Calculated properties

Al2GeO5 [Cmcm] / DFT (r2SCAN) / mean atomic volume: 9.8 Å³/atom
MgZnO2 [Pmc21] / hybrid DFT (HSE06) / calculated band gap: 3.86 eV; vs experiment: Mg0.5Zn0.5O (alloy): band gap 4.5 eV (film, metastable solid solution)
Y₃As₂Te [P-3m1] / G0W0@r²SCAN / excited-electron lifetime at 2 eV from one-shot GW: 6.1 fs / hot-electron inelastic mean free path at 2 eV calculated with G0W0: 2.66 nm / hot-electron inelastic mean free path at 5 eV calculated with G0W0: 0.9 nm / G0W0 hole lifetime at 2 eV: 19.7 fs / hole IMFP at 2 eV (G0W0): 8.0 nm
NbPd5Ag2 [I4/mmm] / DFT (r2SCAN) / mean atomic volume: 15.7 Å³/atom
Sr₄GaSn₃ [Pmm2] / r²SCAN+rVV10 / mean atomic volume: 33.5 Å³/atom
MgCdGe2P4 [I-4] / a model fitted to full electron-phonon transport (PBEsol, on bands fitted to HSE06's, with spin-orbit coupling) / maximum p-type power factor (direction-averaged, from a model fitted to full matrix elements): 12 μW/(cm K²)
Sr₂PtGa [R3m] / Eliashberg theory (on r²SCAN's linear response, with PBEsol's spin-orbit correction) / Sommerfeld constant from r2SCAN with any spin-orbit coupling correction included: 11.09 mJ/(mol K²) / anisotropic Eliashberg Tc (r2SCAN, with any spin-orbit correction): 0.6 K / λe-ph: 0.43 / Tc (isotropic Migdal–Eliashberg): 0.3 K / clean-limit λL (r2SCAN, SOC-corrected where applicable): 57 nm / clean-limit coherence length (r2SCAN, with any SOC correction): 1995 nm
Li3Ir [Pnma], (031) surface / DFT (r2SCAN) / work function: 2.58 eV